Computed values

Compound & Method & Remark & Result \\
\hline
one lithium atom on free-standing monolayer 1H-WSe$_2$ with one tungsten vacancy & RPBE on r²SCAN+rVV10 geometries & not checked against measurements; leaving the opening costs more & ΔE‡ for passage through the sheet from the most stable site 0.99 eV \\
gas-phase dissociative electron attachment e⁻ + CoMe(CO) → CoMe⁻ + CO & PBE0-D3(BJ)//ωB97X-D3(BJ) & not checked against measurements; a ground state's spin is unsure & 0 K thermochemical threshold energy 0.92 eV \\